Calculated properties

Y$_2$Mo$_2$O$_7$ (I4$_1$/a, No. 88) was studied in r2SCAN+U, where its average Bader volume per Y atom equals 12.3 Å³, its average Bader volume per Mo atom equals 10.9 Å³ and its average Bader volume per O atom equals 12.9 Å³.
Within r2SCAN+rVV10, TlHgGaCl$_4$ (C2/m, No. 12) is found to have an energy above the convex hull of 87 meV/atom, an atomization energy per atom of 2.74 eV per atom, a theoretical density of 4.33 g/cm³ and a spin-orbit-corrected formation energy per atom of -1.079 eV per atom.
Within r²SCAN, SrPt$_3$Ga$_4$ (P4/mmm, No. 123) is found to have an intraband plasma frequency of 5.68 eV, an rms electron group velocity at E$_F$ of 7.39 ×10⁵ m/s, a product of electrical resistivity ρ and carrier mean free path λ of 12.1 ×10⁻¹⁶ Ω m², a plasma frequency along the direction where it is lowest of 4.26 eV, a largest principal plasma frequency of 6.27 eV and a resistivity–mean free path product along the best axis of 9.95 ×10⁻¹⁶ Ω m².
BiAlSe2 (R-3m) was studied in r2SCAN+rVV10, where its shortest Al–Se distance equals 2.53 Å and its shortest Bi–Se distance equals 2.89 Å.
Within r²SCAN, In$_3$Ga$_4$Sn (Pmmn, No. 59) is found to have a reflectivity for light of wavelength 450 nm of 86 %, a reflectivity for light of wavelength 550 nm of 85 %, a reflectivity for light of wavelength 633 nm of 85 % and a reflectivity for light of wavelength 650 nm of 85 %.
Y$_4$MgCu$_3$ (Pmmm, No. 47) was studied in r²SCAN, where its occupation n_4d per Y atom equals 2.3, its band center ε_4d − E$_F$ of occupied Y states equals -1.74 eV, its occupation n_3d per Cu atom equals 9.7 and its band center ε_3d − E$_F$ of occupied Cu states equals -3.06 eV.
shandite-type Ni$_3$Pb$_2$Se$_2$ was studied in HSE, where its calculated band gap E$_g$ equals 0.0 eV.
C$_{32}$H$_{36}$N$_2$ (P$\bar{1}$, No. 2) was studied in r2SCAN+rVV10, where its electron mass 16° off the a-axis equals 0.93 m₀ and its effective electron mass at 17° to the b* axis equals 4.3 m₀.
K$_3$NaNp$_2$O$_6$ (C2/c, No. 15) was studied in HSE, where its calculated band gap E$_g$ equals 3.4 eV.
Within r2SCAN+U, CaMnO$_2$Br (C2/m, No. 12) is found to have an electron effective mass along b of 0.47 m₀, an electron mass 4° off the a-axis of 4.8 m₀ and an electron effective mass m$_e$* at 4° from the (001) normal of 24 m₀.
Y$_2$Ru$_3$Si (P6$_3$/mmc, No. 194) was studied in r²SCAN, where its V$_{zz}$ at the Si nucleus equals -2.01 ×10²¹ V/m² and its Si-site field-gradient asymmetry parameter equals 0.00.
Within HSE, YWO4 (Cmmm) is found to have a size of the largest magnetic moment inside any tungsten atomic sphere of 0.42 μB.
Ba$_2$TiNbO$_6$ (Fm$\bar{3}$m, No. 225) was studied in r2SCAN+U, where its highest nuclear quadrupole resonance frequency of oxygen equals 0.284 MHz.
Ti$_6$TaAl$_5$ (Cmmm, No. 65) was studied in r²SCAN, where its L* equals 81, its CIELAB a* equals 0.00, its CIELAB b* equals 5 and its C*$_{ab}$ equals 5.
Within r²SCAN, La$_3$Mg$_2$Ni$_4$ (C2/m, No. 12) is found to have an imaginary part of the interband dielectric function at 3 eV of 14 and an imaginary part of the interband dielectric function at 5 eV of 4.5.
Within r²SCAN, BaSr$_2$In$_4$ (Immm, No. 71) is found to have a Ba 5d partial density of states at the Fermi level per eV per Ba atom of 0.52, a Sr 4d partial density of states at the Fermi level per eV per Sr atom of 0.40, an In 5s partial density of states at the Fermi level per eV per In atom of 0.021 and an In 5p partial density of states at the Fermi level per eV per In atom of 0.46.
Within r²SCAN, MgAu$_2$ (Cmcm, No. 63) is found to have an imaginary part of the interband dielectric function at 3 eV of 6.6 and an imaginary part of the interband dielectric function at 5 eV of 4.3.
Within r2SCAN+U, MgVP$_4$O$_{12}$ (C2/c, No. 15) is found to have a V$_{zz}$ at the Mg nucleus of 0.58 ×10²¹ V/m², a Mg-site field-gradient asymmetry parameter of 0.05, an absolute value of the nuclear quadrupole coupling constant of magnesium of 2.77 MHz, a highest nuclear quadrupole resonance frequency of magnesium of 0.831 MHz, a V$_{zz}$ at the V nucleus of -2.28 ×10²¹ V/m² and a V-site field-gradient asymmetry parameter of 0.68.
Fe$_2$Te$_4$O$_{11}$ (P2$_1$/c, No. 14) was studied in r2SCAN+U, where its hole effective mass along b equals 1.1 m₀.
RbAcCoO4 (P21/m) was studied in r2SCAN+U shifted to the HSE06 gap, where its direct optical absorption onset E$_{onset}$ at 1 μm⁻¹ equals 3.18 eV, its calculated blueshift of the absorption onset from the bandgap equals 0.03 eV, its direct optical absorption onset E$_{onset}$ at 10 μm⁻¹ equals 3.63 eV, its α$_{direct}$ at λ = 589 nm equals 0.00 per μm and its ideal solar cell efficiency for a 0.5 μm thick absorber with direct absorption only equals 2.8 %.
BaAl2Sn2 (Pnma) was studied in r²SCAN, where its volume equals 29 Å³ per atom.
Within r²SCAN, La3Pt2Si2N3 (I4/mmm) is found to have an absorptive part ε$_2$ of the interband dielectric function averaged from 800 to 2500 nm of 8.9.
Li2RhF6 (P42/mnm) was studied in r²SCAN, where its 300 K effective density of valence-band states N$_V$ equals 4.8e+20 cm⁻³, its energy separation to the next valence band of the same spin equals 0.00 eV and its depth of the opposite-spin valence-band top below the VBM equals 0.36 eV.
ZnGa$_3$Al$_{12}$ (P4/mmm, No. 123) was studied in r²SCAN, where its L* equals 96, its CIELAB a* equals 0.00, its CIELAB b* equals -1 and its C*$_{ab}$ equals 1.